Calculated properties

r²SCAN gives CaPd₂As₂ in I4/mmm a nearest-neighbour As–As distance of 2.45 Å, a Pd–As nearest-neighbor distance of 2.53 Å and a Ca–As nearest-neighbor distance of 3.28 Å.